{"compound": "Ti4Cs18O17", "space_group": "P-1, No. 2", "method": "MS2", "volume per atom [Å3/atom]": 25.8}
{"compound": "Zn2Mg7As2Te6", "space_group": "P-3m1, No. 164", "method": "r2SCAN+rVV10", "volume per atom [Å3/atom]": 23.8}